## tetragonal Sr8Co3MnGa4As4O12 in P-42m, double counting: following, bands: r2scan, kelvin: 600
r2SCAN+DMFT at 600 K, paramagnetic results
remark: with its metals' d counts shifted unequally
effective mass enhancement from dynamical mean-field theory: 1.37
DMFT Sommerfeld coefficient per mole of formula units: 22.0 mJ/(mol K²)

## rhombohedral Cu4PdAl5O10 in R-3m
PBEsol+DMFT at 600 K, paramagnetic results
effective mass enhancement from dynamical mean-field theory: 1.08
DMFT Sommerfeld coefficient per mole of formula units: 25.1 mJ/(mol K²)
largest equal-time local moment along one axis in DMFT: 0.71 μ_B
largest screened local moment along one axis from paramagnetic DMFT: 0.22 μ_B
PM-state E_gap (DMFT): 0.0 eV

## cubic TiTc3O12 in Im-3m
PBEsol+DMFT at 600 K, paramagnetic results
effective mass enhancement from dynamical mean-field theory: 1.08
DMFT Sommerfeld coefficient per mole of formula units: 8.4 mJ/(mol K²)
largest equal-time local moment along one axis in DMFT: 1.66 μ_B
largest screened local moment along one axis from paramagnetic DMFT: 0.05 μ_B
PM-state E_gap (DMFT): 0.0 eV

## cubic Cu3V4O12 in Im-3
PBEsol+DMFT at 600 K, paramagnetic results
effective mass enhancement from dynamical mean-field theory: 2.53
DMFT Sommerfeld coefficient per mole of formula units: 54.1 mJ/(mol K²)
largest equal-time local moment along one axis in DMFT: 1.49 μ_B
largest screened local moment along one axis from paramagnetic DMFT: 0.52 μ_B
PM-state E_gap (DMFT): 0.0 eV

## orthorhombic BaSrYCu4O8 in Amm2
PBEsol+DMFT at 600 K, paramagnetic results
effective mass enhancement from dynamical mean-field theory: 3.36
DMFT Sommerfeld coefficient per mole of formula units: 28.0 mJ/(mol K²)
largest equal-time local moment along one axis in DMFT: 0.90 μ_B
largest screened local moment along one axis from paramagnetic DMFT: 0.49 μ_B
PM-state E_gap (DMFT): 0.0 eV

## cubic NaEuNb2O6 in Fm-3m
r2SCAN+DMFT at 600 K with no 4f levels on divalent Eu results
effective mass enhancement from dynamical mean-field theory: 1.20

## orthorhombic RuOs2O6 in Pnnm
r2SCAN+DMFT at 600 K, paramagnetic results
effective mass enhancement from dynamical mean-field theory: 1.06
DMFT Sommerfeld coefficient per mole of formula units: 14.7 mJ/(mol K²)
largest equal-time local moment along one axis in DMFT: 1.36 μ_B
largest screened local moment along one axis from paramagnetic DMFT: 0.18 μ_B
PM-state E_gap (DMFT): 0.0 eV

## cubic Ca3AgO4 in Pm-3m
r2SCAN+DMFT at 600 K, paramagnetic results
effective mass enhancement from dynamical mean-field theory: 1.03
DMFT Sommerfeld coefficient per mole of formula units: 3.1 mJ/(mol K²)
largest equal-time local moment along one axis in DMFT: 0.52 μ_B
largest screened local moment along one axis from paramagnetic DMFT: 0.03 μ_B
paramagnetic DFT+DMFT gap: 0.0 eV

## tetragonal Hf2Ti3Co2Pd13 in P4/mmm
PBEsol+DMFT at 600 K with a fixed double counting, paramagnetic results
effective mass enhancement from dynamical mean-field theory: 1.83
DMFT Sommerfeld coefficient per mole of formula units: 45.8 mJ/(mol K²)
largest equal-time local moment along one axis in DMFT: 1.62 μ_B
largest screened local moment along one axis from paramagnetic DMFT: 0.60 μ_B

## orthorhombic TlCu3Ti2S5 in Cmcm, double counting: fixed, bands: pbesol, kelvin: 600
PBEsol+DMFT at 600 K with a fixed double counting, paramagnetic results
effective mass enhancement from dynamical mean-field theory: 2.08
DMFT Sommerfeld coefficient per mole of formula units: 59.3 mJ/(mol K²)
largest screened local moment along one axis from paramagnetic DMFT: 0.86 μ_B
largest equal-time local moment along one axis in DMFT: 1.62 μ_B

## rhombohedral HfTiN2 in R-3m
r2SCAN+DMFT at 600 K, paramagnetic results
effective mass enhancement from dynamical mean-field theory: 1.20
DMFT Sommerfeld coefficient per mole of formula units: 4.2 mJ/(mol K²)
largest equal-time local moment along one axis in DMFT: 1.44 μ_B
largest screened local moment along one axis from paramagnetic DMFT: 0.10 μ_B
PM-state E_gap (DMFT): 0.0 eV

## cubic CsCrN2 in Fd-3m
PBEsol+DMFT at 600 K, paramagnetic results
effective mass enhancement from dynamical mean-field theory: 1.24
DMFT Sommerfeld coefficient per mole of formula units: 5.2 mJ/(mol K²)
largest equal-time local moment along one axis in DMFT: 1.79 μ_B
largest screened local moment along one axis from paramagnetic DMFT: 0.22 μ_B
PM-state E_gap (DMFT): 0.0 eV

## monoclinic Ca3YTiNb3O12 in Pc, double counting: following, bands: pbesol, kelvin: 600
PBEsol+DMFT at 600 K, paramagnetic results
remark: with its metals' d counts shifted unequally
effective mass enhancement from dynamical mean-field theory: 1.65
DMFT Sommerfeld coefficient per mole of formula units: 39.9 mJ/(mol K²)

## trigonal Fe2Pd3CuAl6 in P-3m1, double counting: fixed, bands: pbesol, kelvin: 600
PBEsol+DMFT at 600 K with a fixed double counting, paramagnetic results
effective mass enhancement from dynamical mean-field theory: 3.15
DMFT Sommerfeld coefficient per mole of formula units: 68.6 mJ/(mol K²)
largest screened local moment along one axis from paramagnetic DMFT: 1.18 μ_B
largest equal-time local moment along one axis in DMFT: 1.90 μ_B